DFT results

Sc8CP3Te4 [R-3m, no. 166]
functional: r2SCAN
shortest Sc–C bond length: 2.42 Å
shortest Sc–P bond length: 2.60 Å
shortest Sc–Te bond length: 2.93 Å

Cs3Pb2PaO6 [P-3m1]
functional: r2SCAN
average atomic basin volume of cesium from Bader analysis: 34.4 Å3
average atomic basin volume of lead from Bader analysis: 32.2 Å3
average atomic basin volume of protactinium from Bader analysis: 15.6 Å3
average atomic basin volume of oxygen from Bader analysis: 15.7 Å3

Sc3CrS6 [R-3]
functional: r2SCAN
mean atomic volume: 20 Å³ per atom

InTaSe2 [P-6m2]
functional: r2SCAN
interband ε2 at 0.5 eV: 41
interband ε2 at 0.75 eV: 48
interband ε2 at 1 eV: 19
interband ε2 at 1.25 eV: 8.4
interband ε2 at 1.5 eV: 4.8
interband ε2 at 2 eV: 8.8

TiW3N4 [Pm-3m]
functional: r2SCAN
DOS at EF with SOC: 0.56 per eV per atom
cohesive energy with SOC: 6.12 eV per atom

CaFeP4O12 [C2/c, no. 15]
functional: r2SCAN+U
ratio of bulk to shear moduli (K/G): 1.74
compressional wave velocity: 5.69 km s⁻¹
shear-wave speed cs: 3.24 km s⁻¹
mean acoustic wave velocity: 3.60 km s⁻¹
T_Debye: 456 K
minimum lattice thermal conductivity: 1.2 W/(m·K)

ZrTiSi2 [Pmn2_1, no. 31]
functional: r2SCAN
abs(CQ) for Ti: 7.41 MHz
highest ν_NQR(Ti): 1.58 MHz

C7H7NS5 [P2_1/c, no. 14]
functional: r2SCAN+rVV10
formation energy per atom: 0.1 eV per atom

EuAl2Ge2 [P-3m1, no. 164]
functional: r2SCAN
optical reflectivity R at 450 nm: 48 %
optical reflectivity R at 550 nm: 41 %
optical reflectivity R at 633 nm: 41 %
optical reflectivity R at 650 nm: 41 %

CrPd3H [Pm-3m, no. 221]
functional: r2SCAN
Vzz(Cr): 0.00 ×10²¹ V/m²
Vzz(Pd): -2.07 ×10²¹ V/m²
electric field gradient asymmetry η at the palladium nucleus: 0.00
abs(CQ) for Pd: 33.0 MHz
highest ν_NQR(Pd): 9.91 MHz
Vzz(H): 0.00 ×10²¹ V/m²

LaCoB [P4/nmm, no. 129]
functional: r2SCAN+rVV10
real dielectric function ε1(633 nm): 4.1
imaginary relative permittivity (2nk) at 633 nm: 15

La2PdAu3Ge4 [P4mm, no. 99]
functional: r2SCAN
elastic constant C11: 148 GPa
elastic constant C12: 74.4 GPa
elastic constant C13: 90.6 GPa
elastic constant C33: 150 GPa
elastic constant C44: 41.1 GPa
elastic constant C66: 32.5 GPa